Simulation summary

formula & functional & result \\
\hline
20-µm-thick zinc-blende Ga3InN4 drift layer with a doping concentration of 2×10¹⁵ cm⁻³ & PBE bands corrected to HSE06 with PBE electron-phonon scattering, in energy-diffusion and device equations & voltage at breakdown 2090 V \\
20-µm-thick zinc-blende BN drift layer with a doping concentration of 2×10¹⁵ cm⁻³ & VASP (PBE) & voltage at breakdown 6300 V; electron drift velocity at breakdown 1.68 10⁷ cm/s; Eth for impact ionization by holes 6.45 eV \\
6 µm of 3C-SiC, doped to 1e16 cm⁻³ & VASP (PBE) & voltage at breakdown 374 V; peak electric field at breakdown 1.15 MV/cm; field at which the electron ionization coefficient α equals 10⁴ cm⁻¹ 1.08 MV/cm; electron drift velocity at breakdown 1.44 10⁷ cm/s \\
Al3GaAs3P (1.15 µm, 1e15 cm⁻³ doping) & VASP (PBE) & voltage at breakdown 49.1 V; ionization threshold energy for electrons 2.72 eV \\
1 µm AlGa3P4 region doped to a level of 3 × 10¹⁶ per cm³ & VASP (PBE) & voltage at breakdown 40.0 V; ionization threshold energy for electrons 2.74 eV; electron drift velocity at breakdown 0.673 10⁷ cm/s \\
10-µm-thick 3C-BP drift layer with a doping concentration of 4 × 10¹⁶ cm⁻³ & VASP (mBJ) & voltage at breakdown 90.2 V \\
AlAs (1.04 µm, 5e15 cm⁻³ doping) & VASP (PBE) & voltage at breakdown 43.0 V; ionization threshold energy for electrons 2.98 eV; electron drift velocity at breakdown 0.715 10⁷ cm/s \\
AlGa2InAs4 (0.5 µm, 1e15 cm⁻³ doping) & VASP (PBE) & voltage at breakdown 15.2 V; log₁₀ tunnelling current density at breakdown 3.67 A/cm²; ionization threshold energy for electrons 2.43 eV; electron drift velocity at breakdown 0.505 10⁷ cm/s \\